DFT results

| formula | symmetry | system | method | remark | volume [Å^3/atom] |
|---|---|---|---|---|---|
| Pb2Sn2Se2STe | #8 | +3% biaxial strain in the (001) plane | DFT (PBEsol) | - | 28.8 |
| Mg2TiSe4 | #227 | at 1.5 GPa | r²SCAN+D3(BJ) | - | 22.6 |
| MoSi2-type Au2Al | - | - | SOGGA | - | 15.9 |
| LaYPt2 | Amm2 | +0.8% biaxial strain in the (001) plane | r2SCAN meta-GGA | - | 23.9 |
| SrMgAl4 | #191 | - | HISS | - | 22.3 |
| SrRuCdH6 | #8 | - | DFT (PBEsol) | doubtful: it relaxed to a cell whose proportions differ from the given one's by over 8% | 10.7 |
| GaAl4As5 | Imm2 | - | PET-MAD-S 1.6 (machine-learned potential) | - | 22.9 |
| Ta3CuZn2 | P4/mmm | - | r²SCAN+rVV10 | - | 15.3 |
| Al2WO6 | #162 | - | DFT-LDA | - | 9.2 |
| MgCdS2 | P-4m2 | - | BLYP | - | 26.1 |
| AlIn6GaN8 | P3m1 | - | r2SCAN meta-GGA | - | 14.4 |
| CdHgMn2Te4 | #156 | - | r2SCAN meta-GGA | not the ground state | 33.8 |
| Na2RuZnC6N6 | Fm-3m | - | DFT (PBEsol) | - | 18.2 |
| MnFe2Al3 | #123 | at 4 GPa | r2SCAN meta-GGA | - | 11.9 |
| SrNb2Ir2 | #139 | - | r²SCAN+SOC | - | 21.3 |
| MgLa3Y2 | P4/mmm | +1.5% uniaxial strain along [110] | MACE-MPA-0 (machine-learned potential) | - | 34.0 |
| BaPdAgCd | #160 | - | HSE06 hybrid DFT | - | 27.6 |
| In4GaAs5 | #82 | - | r2SCAN meta-GGA | - | 27.2 |
| CMo2 | #164 | - | DFT (PBEsol) | - | 12.3 |
| Zn3InSnSe2 | #166 | - | PET-OMat-S (machine-learned potential) | - | 21.4 |
| BaSnN2 | #129 | - | r2SCAN meta-GGA | - | 17.9 |
| SrMgAl2 | #160 | - | r²SCAN+D3(BJ) | - | 26.9 |
| CdTlAsSe | #160 | - | PET-OMat-S+D3(BJ) (machine-learned potential) | - | 29.9 |
| Na2HgSiSe4 | I-42m | - | HSE06 hybrid DFT | - | 28.3 |